Calculations on Ag2Cd3Br8 (R-3m, no. 166) with r2SCAN+rVV10 yield a ΔEf of -0.8 eV atom⁻¹.
Calculations on Ti2Fe3Co8Si3 (P4/mmm, no. 123) with r2SCAN yield a ΔEf of -0.5 eV atom⁻¹.
With r2SCAN, we obtain for Fe3Ir (Fm-3m, no. 225) a ΔEf of -0.2 eV atom⁻¹.
Calculations on K3NaLa4O8 (R3m, no. 160) with r2SCAN yield a ΔEf of -2.9 eV atom⁻¹.
With r2SCAN, we obtain for LiInF4 (Pbcn, no. 60) a ΔEf of -3.0 eV atom⁻¹.
Calculations on MgRhO3 (R-3) with r2SCAN yield a ΔEf of -1.7 eV atom⁻¹.
Calculations on CuBe3AlO5 (R3m, no. 160) with PBEsol yield a ΔEf of -2.5 eV atom⁻¹.
With r2SCAN, we obtain for Rb2NaCa4CuI12 (C2/m, no. 12) a ΔEf of -1.6 eV atom⁻¹.
With r2SCAN+rVV10, we obtain for Ba2MgSe3 (Pnma, no. 62) a ΔEf of -2.1 eV atom⁻¹.
Calculations on K3PdH3 (P4_2/mnm, no. 136) with r2SCAN yield a ΔEf of -0.3 eV atom⁻¹.
Calculations on Na2Sr4(O2)5 (P2_1/c, no. 14) with r2SCAN yield a ΔEf of -1.9 eV atom⁻¹.
With r2SCAN, we obtain for Na2TaNbO6 (R3, no. 146) a ΔEf of -2.8 eV atom⁻¹.
Calculations on NdNiAl (P-62m) with r2SCAN yield a ΔEf of -0.5 eV atom⁻¹.
With r2SCAN+rVV10, we obtain for Cs2Mg25H52 (P1, no. 1) a ΔEf of -0.3 eV atom⁻¹.
With r2SCAN, we obtain for PtZr4C2Cl3 (C2/m, no. 12) a ΔEf of -1.4 eV atom⁻¹.
Calculations on LuPtB3 (Cmcm, no. 63) with r2SCAN yield a ΔEf of -0.6 eV atom⁻¹.
With r2SCAN, we obtain for LiSiB6 (Imma, no. 74) a ΔEf of -0.1 eV atom⁻¹.
With r2SCAN, we obtain for LuAsO3 (Pnma, no. 62) a ΔEf of -2.5 eV atom⁻¹.
Calculations on Na2Pd2In (P21/m) (no spin) with r2SCAN+rVV10 yield a ΔEf of -0.3 eV atom⁻¹.
Calculations on RbKHfO2(O2) (P2_1/c, no. 14) with r2SCAN yield a ΔEf of -2.3 eV atom⁻¹.
Calculations on BaPdAs (P6_3/mmc, no. 194) with r2SCAN yield a ΔEf of -1.1 eV atom⁻¹.
With r2SCAN, we obtain for Cs2SrTaO3F3 (R3m, no. 160) a ΔEf of -3.2 eV atom⁻¹.
Calculations on Hf17Ge18 (P21) with r2SCAN yield a ΔEf of -0.6 eV atom⁻¹.
With r2SCANh, we obtain for PbGe8Si7S32 (P-4, no. 81) a ΔEf of -0.5 eV atom⁻¹.
Calculations on CrTaO4 (I4_1md, no. 109) with HSE06 yield a ΔEf of -2.7 eV atom⁻¹.
Calculations on TiTaWGa (P4/nmm, no. 129) with r2SCAN yield a ΔEf of -0.1 eV atom⁻¹.
With r2SCAN, we obtain for Na2W3S4 (R-3, no. 148) a ΔEf of -0.8 eV atom⁻¹.
Calculations on Pd15Se2 (Pmmm, no. 47) with r2SCAN yield a ΔEf of -0.1 eV atom⁻¹.
With r2SCAN, we obtain for Co16Si7BP8 (P1) a ΔEf of -0.5 eV atom⁻¹.
With r2SCAN, we obtain for Hf2NbWC4 (P63/mmc) a ΔEf of -0.7 eV atom⁻¹.
With r2SCAN, we obtain for Ta3Co2OsN (Fd-3m) (no spin) a ΔEf of -0.5 eV atom⁻¹.
With r2SCAN+rVV10, we obtain for KAs (P2_12_12_1, no. 19) a ΔEf of -0.6 eV atom⁻¹. In the lab, KAs (P212121) shows a formation enthalpy of -102.9 kJ/mol (298 K).